Calculated properties

According to DFT-PBE, InSbTe3 (#71) (at a pressure of 4 GPa) has a longest Te–neighbour distance in the first coordination sphere of 3.227 Å and a ΔV/V of -7.414 %.

According to PBE+D3(BJ), In3GaTe2Se2 (Cm) (-1% uniaxial strain along [100]) has a longest Te–neighbour distance in the first coordination sphere of 2.838 Å and an average Poisson strain of 0.187 %.

According to DFT-PBEsol, Pb5Sn5S6Te4 (Cm) (-1.2% biaxial strain in the (100) plane) has a longest Te–neighbour distance in the first coordination sphere of 3.284 Å and a (100) out-of-plane strain of 0.355 %.

According to r2SCAN+D3(BJ), W3MoSe2Te6 (#6) (biaxial ε_∥ = -4.5%, (001) plane) has a longest Te–neighbour distance in the first coordination sphere of 2.765 Å and a (001) out-of-plane strain of 3.844 %.